First-principles data

RuAl (110) surface, bare before adsorption, with 1.0 × 10¹⁴ I atoms/cm² adsorbed, 1.00 nm² supercell
functional: r²SCAN+rVV10
remark: its electronic state is in doubt; r2SCAN+rVV10's magnetism here may be an artefact; this method missed its lab check on level shifts
Φ: 4.79 eV
change in surface work function compared with the surface before modification: -0.05 eV

pseudomorphic Ti on Pt(110), 2 monolayers
functional: r²SCAN+rVV10
remark: the program warned about an electronic state; the slab's magnetism may be an artefact
Φ: 3.24 eV
shortest distance between the first layer and substrate Pt atoms: 2.64 angstrom
Bader atomic charge averaged over the first layer: 0.88 e
absolute Hirshfeld spin moment per atom of the top layer: 0.06 μ_B
top-layer d-band centroid relative to the Fermi energy: 0.99 eV

surface-bound NH₃ on the (10-15) facet of ruthenium, supercell area of 1.35 nm²
functional: rev-vdW-DF2
φ (coverage 0.7 nm⁻²): 4.26 eV
mean atoms-in-molecules (Bader) net charge per adsorbate at 0.7 per square nanometre: 0.13 e
φ (coverage 3.0 nm⁻²): 3.02 eV
mean atoms-in-molecules (Bader) net charge per adsorbate at 3.0 per square nanometre: 0.08 e
φ (coverage 4.4 nm⁻²): 2.40 eV
mean atoms-in-molecules (Bader) net charge per adsorbate at 4.4 per square nanometre: 0.04 e

Cu (Fm-3m), suspended (111)-oriented film, 1.24 nm in thickness,, slab of 6 atomic layers, ordered H adlayer (9 atoms/nm²) on the top surface
functional: RPBE on rescaled r²SCAN geometries
remark: this method missed its lab check on elements' work functions
WF (avg. of top and bottom faces): 4.62 eV

W (Im-3m), freestanding [111]-oriented nanowire, 0.47 nm in diameter,, 3 atoms in one repeat length
functional: PBEsol on rescaled r²SCAN geometries
remark: this method missed its lab check on elements' work functions
work function Φ: 4.36 eV

adlayer of ScCp on Sc/Si-terminated ScSi(010) (axes c < a < b), supercell area of 1.6 nm²
functional: rev-vdW-DF2
remark: lies above a mixture of thinner and denser layers in rev-vdW-DF2
φ (coverage 1.3 nm⁻²): 3.01 eV
φ (coverage 1.9 nm⁻²): 3.01 eV

AlTi (P4/mmm), freestanding [100]-oriented nanowire, 0.85 nm in diameter,, indices of the four-atom cell, 14 atoms per repeat, as Al7Ti7
functional: PBEsol on rescaled r²SCAN geometries
remark: this method missed its lab check on elements' work functions
work function Φ: 3.73 eV

surface-bound SiH on the (111) facet of molybdenum, supercell area of 1.2 nm²
functional: rev-vdW-DF2
φ (coverage 10.0 nm⁻²): 4.59 eV
mean atoms-in-molecules (Bader) net charge per adsorbate at 10.0 per square nanometre: -0.26 e
φ (coverage 10.8 nm⁻²): 4.49 eV
mean atoms-in-molecules (Bader) net charge per adsorbate at 10.8 per square nanometre: -0.23 e
φ (coverage 11.6 nm⁻²): 4.41 eV
mean atoms-in-molecules (Bader) net charge per adsorbate at 11.6 per square nanometre: -0.20 e

adsorbed CH₃ on the Si-terminated (112) surface of tetragonal WSi₂, supercell area of 1.24 nm²
functional: rev-vdW-DF2
φ (coverage 0.8 nm⁻²): 4.46 eV
mean atoms-in-molecules (Bader) net charge per adsorbate at 0.8 per square nanometre: -0.63 e
φ (coverage 3.2 nm⁻²): 4.16 eV
mean atoms-in-molecules (Bader) net charge per adsorbate at 3.2 per square nanometre: -0.64 e
φ (coverage 4.8 nm⁻²): 4.12 eV
mean atoms-in-molecules (Bader) net charge per adsorbate at 4.8 per square nanometre: -0.65 e

AlIr (Pm-3m), freestanding [110]-oriented nanowire, 0.98 nm in diameter,, 24 atoms per unit cell, composition Al₁₂Ir₁₂
functional: PBEsol on rescaled r²SCAN geometries
remark: this method missed its lab check on elements' work functions
work function Φ: 4.54 eV

an adlayer of (CH3)3CN on Si-terminated Mo5Si3(110), 1.68 nm² cell
functional: rev-vdW-DF2
φ (coverage 2.4 nm⁻²): 3.63 eV
mean atoms-in-molecules (Bader) net charge per adsorbate at 2.4 per square nanometre: -1.32 e
φ (coverage 3.0 nm⁻²): 3.48 eV
mean atoms-in-molecules (Bader) net charge per adsorbate at 3.0 per square nanometre: -1.30 e
φ (coverage 3.6 nm⁻²): 3.18 eV
mean atoms-in-molecules (Bader) net charge per adsorbate at 3.6 per square nanometre: -1.36 e

Cl adatom layer on CoAl(110) terminated by both Al and Co atoms, supercell area of 0.91 nm²
functional: rev-vdW-DF2
φ (coverage 6.6 nm⁻²): 5.31 eV
mean atoms-in-molecules (Bader) net charge per adsorbate at 6.6 per square nanometre: -0.68 e
φ (coverage 7.7 nm⁻²): 5.37 eV
mean atoms-in-molecules (Bader) net charge per adsorbate at 7.7 per square nanometre: -0.68 e
φ (coverage 8.8 nm⁻²): 5.42 eV
mean atoms-in-molecules (Bader) net charge per adsorbate at 8.8 per square nanometre: -0.70 e